Calculated properties

Formula  Space group  System  Method  Remark  Result
orthorhombic MoHfSi  Pnma  +3% equibiaxial strain in (001)  LDA  doubtful: the average over energy may be far from the value at the Fermi level itself, and can even change the other way  electronic DOS in a window of about ±0.4 eV centered on the Fermi energy 0.448 states/eV per atom
L10 AgAu  -  -  WC  doubtful: the k-mesh, or the interpolation on it, may be too coarse  electronic DOS in a window of about ±0.2 eV centered on the Fermi energy 0.232 states/eV per atom